{"compound": "AgCuCdSiSe4", "space_group": "I-4", "system": "+2.4% uniaxial strain along [110]", "method": "HLE16", "theoretical minimum direct band gap [eV]": 1.319}
{"compound": "ScAlTa2O8", "space_group": "Imm2", "method": "DFT (PBEsol)", "theoretical minimum direct band gap [eV]": 2.766}